- Sn₇MgO₈ [Amm2, No. 38]: SevenNet-0+D3(BJ) (machine-learned potential) lowest ω_opt(Γ) (< 0 if imaginary) 63.53 cm^-1
- Al₃TaTi₂ [Cmmm, No. 65]: PET-OMAD-S (machine-learned potential) lowest ω_opt(Γ) (< 0 if imaginary) 182.1 cm^-1